Calculated properties

| Compound | Symmetry | Theory | Energy of formation [eV/atom] |
|---|---|---|---|
| LaZrN$_2$ | R$\bar{3}$m, No. 166 | MS0 | -1.65 |